sigma-phase Ta$_{2}$Ir (001) surface by the study of adsorption in HSE06+D4 (starting from r2SCAN's structures) → ΔE_O* (HSE06+D4) -2.88 eV
monoclinic CuCdAlS$_{3}$ (Cm) by r²SCAN → density 4.05 g/cm^3, energy above the lowest-energy combination of other phases 28 meV per atom, E$_{coh}$ 3.79 eV atom⁻¹
M-YTaO$_{4}$, Li$_\text{i}$ by r2SCAN, against HSE06's band edges → donor level below the CBM 0.92 eV, depth ΔE of the deepest defect level from the closer of E$_{c}$ and E$_{v}$ 0.92 eV
GaGe2Sb (I-42d) by the RPA on formation and cohesion (on r2SCAN's orbitals) → formation energy from exact exchange plus RPA correlation (EXX+RPA) 0.01 eV atom⁻¹, E$_{coh}$ (RPA) 3.28 eV atom⁻¹